First-principles data

We ran EAM (force field) on Ta4Mo3 (R-3m) (remark: without LO-TO splitting) and found that its highest phonon wavenumber at q = 0 (without LO–TO splitting) is 220 cm^-1.
We ran optB86b-vdW on the (11-20) surface of ZrInSeS (R3m) (3.6 Å film) and found that its work function is 4.39 eV.
We ran PBEsol on a neutral La vacancy (7-fold site) in La₃SbO₇ (Cmcm, no. 63) (supercell of 44 atoms) and found that its net spin magnetization integrated over the cell is 2.967 μ_B and its maximum spin magnetic moment on a single atom is 0.427 μ_B.
We ran PBEsol on the (001) facet of K₂VBr₆ (C2/m, no. 12) (film 17.8 angstroms in thickness) and found that its work function is 5.42 eV.
We ran SCAN on a nanosheet of GaSBr (Pmn2₁, no. 31) (layer count 2) and found that its electron affinity (EA) is 4.21 eV.
We ran r2SCAN on the (101) facet of VSn₂ (I4/mcm, no. 140) (film 6.2 angstroms in thickness) and found that its magnetization M is 0.33 μB per atom.
When ZrTi3Ge2 (Fmm2) is calculated with MACE-MPA-0 (machine-learned potential), the compression modulus is 135 GPa.
When the (101) facet of CaIr₂Zn₄ (I4/mmm, no. 139) (film 4.1 angstroms in thickness) is calculated with r²SCAN+SOC (remark: doubtful: it includes the strain energy of another functional's geometry), the E_surf is 1.43 J m⁻².